Formula & Functional & Remark & Result \\
\hline
a single Fe adatom on monolayer 1T-PtSe2 & r2SCAN+rVV10 & this method missed its lab check on barriers; may depend on the cell and k-mesh & minimum activation energy for surface diffusion by hopping 0.444 eV \\
a single Ir adatom on Au(100) & GGA-PBEsol & the same calculation in r2SCAN+rVV10 missed its lab check on barriers; the adatom is metastable, as it's lower once it enters or rearranges the surface; functionals disagree on its spin & minimum activation energy for surface diffusion by hopping 1.669 eV; exchange diffusion barrier with a surface atom 0.155 eV \\
Nb/Ta(110) (single adatom) & r2SCAN+rVV10 & this method missed its lab check on barriers; functionals disagree on its spin & minimum activation energy for surface diffusion by hopping 0.414 eV \\
Si/Pd(111) (single adatom) & r2SCAN+rVV10 & this method missed its lab check on barriers; the slab's magnetism may be an artefact & minimum activation energy for surface diffusion by hopping 0.256 eV \\
single Cu adatom on a pseudomorphic Cu bilayer on the Pt(111) surface & RPBE & not checked against measurements; it's partly embedded in the top layer; the added element's arrangement is assumed & minimum activation energy for surface diffusion by hopping 0.055 eV; exchange diffusion barrier with a surface atom 0.283 eV \\
a single O adatom on W(211) & RPBE & the same calculation in r2SCAN+rVV10 missed its lab check on barriers & minimum activation energy for surface diffusion by hopping 0.802 eV; ΔE$_{hop}$, second easiest direction 1.732 eV \\
Ni/Ir(110) (single adatom) & GGA-PBEsol & the same calculation in r2SCAN+rVV10 missed its lab check on barriers & minimum activation energy for surface diffusion by hopping 0.753 eV; ΔE$_{hop}$, second easiest direction 1.420 eV; exchange diffusion barrier with a surface atom 1.378 eV \\
single Al adatom on Mo(110) with both in-plane lattice constants reduced by 1.5% & GGA-PBEsol & not checked against measurements & minimum activation energy for surface diffusion by hopping 0.461 eV \\
a single Re adatom on bare MgO(100) & r2SCAN+rVV10 & this method missed its lab check on barriers; assumes that the spin changes freely along the path & minimum activation energy for surface diffusion by hopping 0.473 eV \\
single Ag adatom on Ti(0001) with both in-plane lattice constants reduced by 1.5% & RPBE & not checked against measurements & minimum activation energy for surface diffusion by hopping 0.022 eV \\
lone Mg ad-atom directly on TaC(100), with no layer in between & rev-vdW-DF2 & the same calculation in r2SCAN+rVV10 missed its lab check on barriers & minimum activation energy for surface diffusion by hopping 0.188 eV \\
lone Pb ad-atom directly on AlN(10-10), with no layer in between & r2SCAN+rVV10 & this method missed its lab check on barriers; assumes that the spin changes freely along the path & minimum activation energy for surface diffusion by hopping 0.240 eV; ΔE$_{hop}$, second easiest direction 1.120 eV \\
a single Zn adatom on Al(110) & GGA-PBEsol & the same calculation in r2SCAN+rVV10 missed its lab check on barriers & minimum activation energy for surface diffusion by hopping 0.372 eV; ΔE$_{hop}$, second easiest direction 0.733 eV; exchange diffusion barrier with a surface atom 0.403 eV \\
Cl/β-Si$_{3}$N$_{4}$(0001) (single adatom, clean surface) & GGA-PBEsol & the same calculation in r2SCAN+rVV10 missed its lab check on barriers; the adatom is metastable, as it's lower once it enters or rearranges the surface; it may sink or react before it hops; the surface is metastable, as it has a lower form & minimum activation energy for surface diffusion by hopping 1.874 eV \\
Re/Hf(0001) (single adatom) & RPBE & the same calculation in r2SCAN+rVV10 missed its lab check on barriers; the slab's magnetism may be an artefact & minimum activation energy for surface diffusion by hopping 0.202 eV \\
Zr/Rh(100) (single adatom) & RPBE & the same calculation in r2SCAN+rVV10 missed its lab check on barriers & minimum activation energy for surface diffusion by hopping 0.738 eV \\